Formula	Space group	Theory	Result	experiment
La2ZnO2Cl4	P-4m2	r2SCAN+rVV10, fully quasi-harmonic	direction-averaged CLTE at 300 K (full QHA with r2SCAN) 15.2 ppm/K	-
δ′-NbN	P63/mmc	r²SCAN	direction-averaged CLTE at 300 K (full QHA with r2SCAN) 5.0 ppm/K; proportion of the positive part of the thermal expansion coefficient α at 300 K cancelled by phonons with Grüneisen parameter γ < 0, from the r2SCAN functional 0.0 %	NbN (cubic, Fm-3m): linear thermal expansion coefficient = 10.1 10⁻⁶/K (293 to 1273 K)
SrPt3Al2	P6/mmm	r²SCAN	direction-averaged CLTE at 300 K (full QHA with r2SCAN) 10.8 ppm/K; proportion of the positive part of the thermal expansion coefficient α at 300 K cancelled by phonons with Grüneisen parameter γ < 0, from the r2SCAN functional 0.0 %	-
half-Heusler ZrPtSn	-	r²SCAN	direction-averaged CLTE at 300 K (full QHA with r2SCAN) 7.3 ppm/K; proportion of the positive part of the thermal expansion coefficient α at 300 K cancelled by phonons with Grüneisen parameter γ < 0, from the r2SCAN functional 0.0 %	-